A (11-20) slab of Ba$_2$AuCu (t ≈ 9 Å, outermost Au atoms replaced with Hg) was studied in DFT-HSE06, where its calculated E$_{gap}$ equals 0.00 eV.
CaPtGa$_2$ (010) (space group Cmcm) (thickness t = 5.0 Å) was studied in DFT-HSE06, where its calculated E$_{gap}$ equals 0.00 eV.
A (001) film of Mg6Pt5Ag (about 14 Å thick ({101} on the underlying tetragonal axes), with Zn for the outermost Mg) was studied in DFT-HSE06, where its calculated E$_{gap}$ equals 0.00 eV.
Within DFT-HSE06, Ni2AgSb4 (space group C2/m) (remark: doubtful: it relaxed to a cell whose proportions differ from the given one's by over 8%) is found to have a calculated E$_{gap}$ of 0.00 eV.
Zn$_2$Ta$_3$NbN$_8$ (space group R-3m) was studied in QSGW, where its calculated E$_{gap}$ equals 0.97 eV.
Within DFT-r2SCAN, Fe$_5$Ge (11-20) (space group P-3m1) (thickness t = 4.0 Å) is found to have a calculated E$_{gap}$ of 0.00 eV.
Within DFT-HSE06, the (110) surface of La2Ni (space group C2/m) (14.0 Å film) is found to have a calculated E$_{gap}$ of 0.00 eV.
Ti$_5$In$_2$Bi (100) (space group I4/mmm) (thickness t = 6.3 Å) was studied in vdW-DF3-opt2, where its calculated E$_{gap}$ equals 0.00 eV.
Within DFT-PBEsol, SnSeTe (space group C2/m) is found to have a calculated E$_{gap}$ of 0.00 eV.
Fe$_5$Ir (101) (space group P4/mmm) (thickness t = 8.0 Å) was studied in DFT-HSE06, where its calculated E$_{gap}$ equals 0.00 eV.
Within sX-LDA, a 2D slab of Al$_2$Si$_2$P$_3$Br$_3$ (space group P31m) (number of layers: 1) is found to have a calculated E$_{gap}$ of 2.83 eV.
Within HSE12, the (111) surface of Sc6Sn2N (space group Fm-3m) (20.5 Å film) is found to have a calculated E$_{gap}$ of 0.00 eV.